When BaI6MgNa2 [P21] is calculated with diffusion Monte Carlo on cohesion (with LDA's fixed nodes), the cohesive energy by diffusion Monte Carlo is 2.96 eV per atom.
When CO2 [Pbcn] is calculated with diffusion Monte Carlo on cohesion (with LDA's fixed nodes), the cohesive energy by diffusion Monte Carlo is 5.72 eV per atom.
When LiBe3BO5 [P21] is calculated with diffusion Monte Carlo on cohesion (with LDA's fixed nodes), the cohesive energy by diffusion Monte Carlo is 6.00 eV per atom.
Experiment gives CaI2 (P-3m1) a cohesive energy of 227.5 kcal/mol, or 3.288 eV per atom (298 K). We ran diffusion Monte Carlo on cohesion (with LDA's fixed nodes) on CaI2 [P42/mnm] and found that its cohesive energy by diffusion Monte Carlo is 3.39 eV per atom.
When Ca2FN [R-3m] is calculated with diffusion Monte Carlo on cohesion (with LDA's fixed nodes), the cohesive energy by diffusion Monte Carlo is 4.52 eV per atom.
When beta-As2Mg3 is calculated with diffusion Monte Carlo on cohesion (with LDA's fixed nodes), the cohesive energy by diffusion Monte Carlo is 2.84 eV per atom.
We ran diffusion Monte Carlo on cohesion (with LDA's fixed nodes) on cubic antiperovskite Mg3NSb and found that its cohesive energy by diffusion Monte Carlo is 3.10 eV per atom.
Experimentally, F2Mg (P42/mnm) has a cohesive energy of 4.91 eV per atom (heats of formation). When tetragonal F2Mg is calculated with diffusion Monte Carlo on cohesion (with LDA's fixed nodes), the cohesive energy by diffusion Monte Carlo is 4.99 eV per atom.
We ran diffusion Monte Carlo on cohesion (with LDA's fixed nodes) on B3C3Li2Na [Pnma] and found that its cohesive energy by diffusion Monte Carlo is 5.32 eV per atom.
We ran diffusion Monte Carlo on cohesion (with LDA's fixed nodes) on Mg5STe4 [I-4m2] and found that its cohesive energy by diffusion Monte Carlo is 3.26 eV per atom.
Measurements on B2O3 (phase not stated) find a cohesive energy of 748.81 kcal/mol (single crystal, 0 K). When β-B2O3 [Cmc21] is calculated with diffusion Monte Carlo on cohesion (with LDA's fixed nodes), the cohesive energy by diffusion Monte Carlo is 6.69 eV per atom.
Experimentally, O3Y2 (Ia-3) has a cohesive energy of 7.257 eV per atom (heats of formation). We ran diffusion Monte Carlo on cohesion (with LDA's fixed nodes) on cubic O3Y2 and found that its cohesive energy by diffusion Monte Carlo is 7.30 eV per atom.